Simulation summary

Q: What does PET-OMat-S (machine-learned potential) give for rhombohedral HgMnSSe (No. 160)?
A: The elastic stiffness c44 is 1.28 GPa, the frequency of the highest optical mode at Γ in the computed cell is 341.9 cm-1 and the Poisson's ratio (Hill) is 0.306.